Simulation summary

SrMg$_{2}$CuGa (No. 107), lattice fixed to that of SrMg$_{2}$AuGa by HSE06 => computed band gap 0.0 eV
zinc-blende cadmium selenide (No. 216) by M06-SX => computed band gap 1.5 eV; vs expt.: band gap = 1.7 eV (sphalerite, 300 K, direct)
Y3Ru2Ni (P4/mmm), -1% biaxial strain in the (110) plane by PBEsol+DMFT => computed band gap 0.0 eV
Cs$_{2}$NaInH$_{6}$ (No. 225), at 1.5 GPa by OFR2 => computed band gap 1.6 eV